Simulation summary

compound  symmetry  case  method  work function [eV]
TaTcIrAl  F$\bar{4}$3m, No. 216  (110) facet, 8.7 Å thin film  HSE12s  4.65
Ti$_{3}$MoIr$_{2}$  Cmmm, No. 65  (100) facet, 8.7 Å thin film  LDA  4.45
ScAuIn  P$\bar{6}$2m, No. 189  (10$\bar{1}$0) facet, 4.4 Å thin film  HSE06  3.95
LiScPdSn  F$\bar{4}$3m, No. 216  (110) facet, 11.4 Å thin film  HISS+SOC  2.77